Computed values

formula, space group, method, remark, enthalpy of formation [eV/atom]
Hg3Cu2Pt3, P4mm, PBEsol, -, 0.0
In6P5As, P3m1, SevenNet-0 (machine-learned potential), -, -0.2
NiCo2HfSi4, Pm, r2SCAN, -, -0.4
TaGdP2Cl2, R-3m, PET-OMat-S (machine-learned potential), -, -0.7
Zn6Sb3BrCl2, P31m, r2SCAN+D3(BJ), -, -0.3
ordered GeS0.8Se0.2, I4/mmm, PBE, -, -0.3
Li2TaNbO6, R-3, PBE, doubtful: it includes the strain energy of another functional's geometry, -2.6
ZrTiCu2, P4mm, PET-OMat-S (machine-learned potential), -, -0.1
LiInTaP3, Ama2, PBE, doubtful: it includes the strain energy of another functional's geometry, -0.2
ordered Hf0.5Zr0.5O2, Pc, PBEsol, -, -3.6
Pd6FeMn, P4/mmm, PBEsol, -, -0.2
ordered W0.5Mo0.5GeSi, Cm, PBEsol, -, -0.3
TiHf2VO8, P2, RPBE, doubtful: it includes the strain energy of another functional's geometry, -3.0
ordered W0.5Mo0.5Se0.25Te1.75, P3m1, rev-vdW-DF2, -, -0.2
InBSH4, F-43m, PBEsol, -, 0.2
NbWCSi, R3m, MACE-MPA-0 (machine-learned potential), -, -0.2